DFT results

Calculations on the reaction CH3CH2OH* → CH3CHOH* + H* on Ir(111) precovered with 11.6 F per nm² (1.03 nm² cell) with rev-vdW-DF2 (remark: this method missed its lab check on clean surfaces' barriers; any barrier to entering the layer is left out) yield a transition-state level on the energy profile, with the gas-phase reactant as zero of -1.44 eV.